Simulation summary

r²SCAN run on Na3NbOF6 [P2_12_12_1] finished: Nb-site Vzz = -12.2 ×10²¹ V/m², EFG asymmetry parameter η at the Nb site = 0.27, magnitude of CQ(Nb) = 94.5 MHz, highest NQR transition frequency for Nb = 15.7 MHz, O-site Vzz = -4.29 ×10²¹ V/m², EFG asymmetry parameter η at the O site = 0.08
r²SCAN run on AuAsTeO6 [P-31c] finished: N(EF) with SOC = 0.11 per eV per atom
r²SCAN run on Sr2Pd3Ga4Al [P-4m2] finished: plasma frequency = 4.73 eV, Fermi velocity vF (rms) = 5.68 ×10⁵ m/s, electrical resistivity times electron MFP = 13.0 ×10⁻¹⁶ Ω m², ωp,min = 3.06 eV, maximum plasma energy ħω_p = 5.38 eV, electrical resistivity times electron mean free path (ρ·λ) for transport along the best axis = 10.2 ×10⁻¹⁶ Ω m²
r²SCAN run on FrTl5F6 [C2/m] finished: energy above the hull (EAH) = 48 meV/atom, theoretical density = 8.09 g/cm3, energy of formation including the spin-orbit interaction = -1.909 eV atom⁻¹
r²SCAN run on Ba2VS3F2 [Pnma] finished: bulk modulus B = 45 GPa
r²SCAN run on Sc2TiNi2 [P4/mbm] finished: ε′(633 nm) = -0.06, imaginary permittivity ε″ at 633 nm = 20
r2SCAN+rVV10 run on AuGeTe3 [C2/m] finished: average Bader volume of Au = 25.3 Å³, average Bader volume of Ge = 21.2 Å³, average Bader volume of Te = 35.6 Å³
r²SCAN run on AgMgSe2 [P4/mmm] finished: R at λ = 450 nm = 5 %, R at λ = 550 nm = 43 %, R at λ = 633 nm = 40 %, R at λ = 650 nm = 38 %
HSE06 run on MgTi2S4 [C2/m] finished: largest magnitude of the magnetisation integrated over one Ti-centred atomic sphere = 0.77 μ_B
r²SCAN run on Ti6RhSb2 [P-62m] (remark: metallic, and in good metals electrons carry most of the heat) finished: K/G = 2.00, longitudinal speed of sound = 5.82 km/s, transverse sound velocity = 3.19 km/s, average sound speed v_avg = 3.55 km/s, Debye temp. = 405 K, κL,min = 0.99 W m-1 K-1
r2SCAN+rVV10 run on Sb4Se3SI4 [Pm] finished: energy above the hull (EAH) = 2 meV/atom, cohesive energy Ec = 2.72 eV atom⁻¹, theoretical density = 5.54 g/cm3, energy of formation including the spin-orbit interaction = -0.354 eV atom⁻¹
r²SCAN run on Mg3ZnGa3 [C2/m] finished: elastic tensor component C11 = 107 GPa, elastic tensor component C12 = 27.1 GPa, elastic tensor component C13 = 56.6 GPa, elastic tensor component C22 = 93.9 GPa, elastic tensor component C23 = 49.1 GPa, elastic tensor component C33 = 65.5 GPa
r2SCAN+U run on VSb2F8 [C2/c] finished: formation energy from the elements = -2.57 eV atom⁻¹
r²SCAN run on YNiCu [P-6m2] finished: volume-normalised absorption cross-section of a small spherical particle in water over 400–700 nm = 16 μm²/μm³, volume-normalised absorption cross-section of a small spherical particle in water over 700–1350 nm = 5.3 μm²/μm³
r²SCAN run on CoNi2IrAl4 [R-3m] finished: density of states at the Fermi energy = 0.36 per eV per atom
r2SCAN+rVV10 shifted to the HSE06 gap run on BaCuAsSe3 [P2_1/m] finished: computed E_onset − Eg = 0.94 eV, direct optical absorption onset E_onset at 10 μm⁻¹ = 2.39 eV, direct absorption coefficient at 589 nm = 6.1 per μm, ideal PCE at 0.5 μm absorber thickness (direct transitions only) = 13.8 %